Ge substituting for Si in CaZrSi2O7 (C2) (1 in 6) was studied in RS-DDH, where its theoretical largest spacing between adjacent energy levels near the Fermi level equals 7.737 eV and its theoretical energy of the lowest unoccupied state relative to the highest occupied state equals 7.737 eV.